Formula, Case, Method, Remark, Ga 2p core-level binding energy shift relative to the Ga average in the defect-free film [eV]
low-density amorphous InGaZnO₄ (5.24 g/cm³), "Ga atom (neighbours O at 1.78, 1.84, 1.87 and 1.90 Å; nearest metal In at 2.98 Å; 2.31 Å from the defect) at interstitial H (charge +1; as a hydroxyl; nearest metals Ga at 2.3 Å, Zn at 2.6 Å, Zn at 2.8 Å, Ga at 3.3 Å and In at 3.5 Å)", LAK ΔSCF on r²SCAN geometries, "not checked against measurements; a learned potential made the glass; without the cell's charged background, about 0.2 eV higher per unit of positive charge", 0.47